DFT results

At the r²SCAN+rVV10 level, amorphous Si63Al37 oxide (remark: a learned potential made the glass; this method failed its lab check; its conductivities tend to be low) shows a Allen-Feldman thermal conductivity at 300 K of 0.933 W/(m K) and a thermal diffusivity at 300 K of 0.524 mm²/s.
According to r²SCAN+rVV10, glassy In0.5Si0.3W0.2O1.95 (remark: a learned potential made the glass; this method failed its lab check; its conductivities tend to be low) has a Allen-Feldman thermal conductivity at 300 K of 0.573 W/(m K) and a thermal diffusivity at 300 K of 0.266 mm²/s.
At the r²SCAN+rVV10 level, glassy Zr0.57Ta0.27Al0.16O2.05 (remark: a learned potential made the glass; this method failed its lab check; its conductivities tend to be low) shows a Allen-Feldman thermal conductivity at 300 K of 0.926 W/(m K) and a thermal diffusivity at 300 K of 0.378 mm²/s.
According to r²SCAN+rVV10, glassy Se0.53As0.33S0.14 (remark: a learned potential made the glass; this method failed its lab check; its conductivities tend to be low) has a Allen-Feldman thermal conductivity at 300 K of 0.150 W/(m K) and a thermal diffusivity at 300 K of 0.110 mm²/s.